* O vacancy plus 2 H near the a-SiO2/a-InGaZnO4 heterointerface, model 2, 1.8 Å into the amorphous SiO2 from interface 2: hybrid DFT (HSE06) (remark: one site in one model; not checked against measurements) Eb (positive = bound) vs. 2 isolated interstitial H atoms 5.0 Å into a-SiO2, EF at the CBM of a-InGaZnO4 1.16 eV